Calculated properties

formula & space group & system & functional & remark & result \\
\hline
Pd3TaTi2Si3 & Amm2 & under +3% shear between [010] and [100] & PBE & - & DOS within ~0.2 eV of E_F 0.495 states/eV per atom; strain energy per atom 4.956 meV/atom; shear stress τ 3.462 GPa \\
iridarsenite (iridium diarsenide) & - & - & LDA & doubtful: it includes the strain energy of another functional's geometry & formation energy from the elements -0.49 eV atom⁻¹ \\